OH-terminated α-cristobalite SiO2(101) with 4.9 single Si-OH groups per nm², band of the bend of OH bonded to Si (the highest in wavenumber of 3 such; one mode per cell) at the reacting site after the step O-H* + SiPh(OMe)3 → O-SiPh(OMe)2* + MeOH, cell covering 1.6 square nanometres by DFT-PBEsol (remark: not checked against measurements; another conformer than in r2SCAN+rVV10; the product may have lower forms) => infrared intensity (per cell, field normal to the surface) 7.6 km/mol
otherwise H-covered Si(001)-2×1, band of the symmetric Si-B stretch of BH2 bonded to two Si (one mode per cell) at the reacting site after the step B2H6(g) → BH3* + BH3(g) (at the two atoms of one dimer (bare Si and bare Si)), 2.4 nm² cell by DFT-PBEsol (remark: not checked against measurements; the product may have lower forms) => infrared intensity (per cell, field normal to the surface) 0.9 km/mol
clean Ta(110), band of the bend of CH bonded to two C and two Ta (mixed with the skeletal bend at CH bonded to two C and two Ta; the 9th highest in wavenumber of 9 such; one mode per cell) at the reacting site after the step RuCp2 → Ru(C5H5)* + C5H5*, cell covering 1.2 square nanometres by rev-vdW-DF2 (remark: not checked against measurements; the product may have lower forms) => infrared intensity (per cell, field normal to the surface) 0.6 km/mol
β-Si3N4(0001) surface terminated with 6.0 NH2 and 6.0 NH per nm², band of the twist of CH2 bonded to C and Si (mixed with the rock of CH3 bonded to C; the lower in wavenumber of 2 such; one mode per cell) at the reacting site after the step N-H* + Si(nPr)Cl3 → N-Si(nPr)Cl2* + HCl, cell covering 1.5 square nanometres by DFT-PBEsol (remark: not checked against measurements; the product may have lower forms; rough, from few k-points) => infrared intensity (per cell, summed over both in-plane directions) 7.9 km/mol
OH-terminated amorphous InGaZnO4 (6.9 OH nm⁻²), band of the bend of OH bonded to Ga and In (the highest in wavenumber of 4 such; one mode per cell) at the reacting site before the step O-H* + O-WF5* → (O)2WF4* + HF (earlier: WF6 binds at O-H and loses F as HF), cell covering 1.2 square nanometres by rev-vdW-DF2 (remark: not checked against measurements; one small patch, and a learned potential made the glass) => infrared intensity (per cell, field normal to the surface) 3.5 km/mol
HfO2(-111) (monoclinic, hydroxylated, terminal OH 2.3/nm², bridging OH 2.3/nm²), band of the bend of OH bonded to Hf (one mode per cell) at the reacting site before the step O-H* + SiCl4 → O-SiCl3* + HCl, cell covering 1.3 square nanometres by DFT-PBEsol (remark: not checked against measurements; rough, from few k-points) => infrared intensity (per cell, summed over both in-plane directions) 74 km/mol
α-Al2O3(0001) (hydroxylated, bridging OH: 15.3 nm⁻²), band of the symmetric Al-O stretch of OH bonded to two Al and Hf (mixed with the symmetric Hf-O stretch of OH bonded to Hf; one mode per cell) at the reacting site before the step O-H* + O-Hf(OH)3* → (O)2Hf(OH)2* + H2O (earlier: HfCl4 binds at O-H and loses Cl as HCl, then H2O replaces the grafted group's Cl with OH, releasing HCl (three times)), cell covering 1.4 square nanometres by DFT-PBEsol (remark: not checked against measurements; less sure, as it couples to atoms that were held; rough, from few k-points) => infrared intensity (per cell, summed over both in-plane directions) 92 km/mol
clean Ru(0001), band of the umbrella of CH3 bonded to three Ru (one mode per cell) at the reacting site after the step SiMe3* → SiMe2* + Me* (earlier: SiMe3(NMe2) dissociates at its bond to NMe2), cell covering 1.0 square nanometres by rev-vdW-DF2 (remark: not checked against measurements; the product may have lower forms) => infrared intensity (per cell, field normal to the surface) 7.5 km/mol
(10-10) surface of AlN with one OH group bonded to each outermost aluminum and one hydrogen atom to each outermost nitrogen, band of the O-H stretch of weakly hydrogen-bonded OH bonded to Al (4 modes per cell) at the reacting site before the step O-H* + MoO2Cl2 → O-MoO2Cl* + HCl, cell covering 0.9 square nanometres by DFT-PBEsol (remark: not checked against measurements) => infrared intensity (per cell, field normal to the surface) 49 km/mol
bare Mo(110), band of the C-H stretch of CH bonded to two C, Mo and Pt (mixed with the C-H stretch of CH bonded to two C and three Mo; one mode per cell) at the reacting site after the step Pt(MeCp)Me3 → Pt(MeCp)Me2* + Me*, 1.1 nm² cell by r2SCAN+rVV10 (remark: not checked against measurements; other bonds also changed, which the equation doesn't show; the product may have lower forms) => infrared intensity (per cell, field normal to the surface) 0.3 km/mol
MgO(111) hydroxylated to 13.1 bridging OH per nm², band of the rock of CH3 bonded to N (mixed with the antisymmetric N-C stretch of CH3 bonded to N; the 3rd highest in wavenumber of 3 such; 6 modes per cell) at the reacting site after the step O-H* + Hf(NMe2)4 → O-Hf(NMe2)3* + HNMe2, cell covering 0.9 square nanometres by r2SCAN+rVV10 (remark: not checked against measurements; the product may have lower forms) => infrared intensity (per cell, field normal to the surface) 0.6 km/mol
Si0.75Ge0.25(001)-2×1 (clean), band of the Si-Si stretch of SiH bonded to two Cl and Si (mixed with the symmetric Si-Cl stretch of Cl bonded to Si; motion of the slab's own bonds; one mode per cell) at the reacting site after the step SiH2Cl2(g) → SiHCl2* + H* (at the two atoms of one dimer (bare Si and bare Si)), cell covering 2.4 square nanometres by rev-vdW-DF2 (remark: not checked against measurements; the product may have lower forms) => infrared intensity (per cell, field normal to the surface) 6.7 km/mol
clean Ge(001)-2×1, band of the antisymmetric deformation of GeH3 bonded to Ge (2 modes per cell) at the reacting site after the step GeH4(g) → GeH3* + H* (at the two atoms of one dimer (bare Ge and bare Ge)), 2.6 nm² cell by r2SCAN+rVV10 (remark: not checked against measurements; the product may have lower forms) => infrared intensity (per cell, field normal to the surface) 2.2 km/mol
Ir(111) with a (2×2) O adlayer at quarter-monolayer coverage in fcc hollows, band of the antisymmetric Ru-C stretch of CH bonded to two C and Ru (mixed with the skeletal bend at C bonded to three C and Ru; skeletal bend at CH bonded to two C and Ru; the lower in wavenumber of 2 such; one mode per cell) at the reacting site after the step Ru(EtCp)2 → C14H17Ru* + H* (Ru(EtCp)2 dissociates at a C-H bond of an ethyl's CH3), cell covering 1.0 square nanometres by rev-vdW-DF2 (remark: not checked against measurements; the product may have lower forms) => infrared intensity (per cell, field normal to the surface) 0.2 km/mol